DFT results

Calculations on tetragonal Mo4CoP (space group I422) with PBEsol yield an intrinsic resistivity at 300 K of 102.3 uOhm cm.
Calculations on cubic CoIn4 (space group Pm-3m) with PBEsol yield an intrinsic resistivity at 300 K of 31.9 uOhm cm.
Calculations on hexagonal TaNb2AlB8 (space group P6/mmm) with r2SCAN yield an intrinsic resistivity at 300 K of 15.1 uOhm cm.
Calculations on hexagonal NbIrGe (space group P-6m2) with r2SCAN yield an intrinsic resistivity at 300 K of 24.3 uOhm cm.
Calculations on orthorhombic ordered Hf0.25Ti0.75C (space group Cmmm) (in the unit cell of NbTi3C4) with r2SCAN yield an intrinsic resistivity at 300 K of 12.1 uOhm cm.
Calculations on tetragonal NbNiGe (space group I4/mmm) with PBEsol yield an intrinsic resistivity at 300 K of 36.6 uOhm cm.
With PBEsol, we obtain for tetragonal LuTiGe (space group P4/nmm) an intrinsic resistivity at 300 K of 47.3 uOhm cm.
With r2SCAN, we obtain for orthorhombic Nb3MoCo2 (space group Fmm2) an intrinsic resistivity at 300 K of 53.9 uOhm cm.
Calculations on tetragonal BaLaRh2Ge2 (space group P4mm) with PBEsol yield an intrinsic resistivity at 300 K of 59.8 uOhm cm.
Calculations on orthorhombic Ru7Rh (space group Cmm2) with PBEsol yield an intrinsic resistivity at 300 K of 8.9 uOhm cm.
Calculations on SrCuSi (space group P4/nmm) with PBEsol yield an intrinsic resistivity at 300 K of 27.7 uOhm cm.
Calculations on trigonal TaNbCN (space group P-3m1) (in the unit cell of TaMoCN) with r2SCAN yield an intrinsic resistivity at 300 K of 46.6 uOhm cm.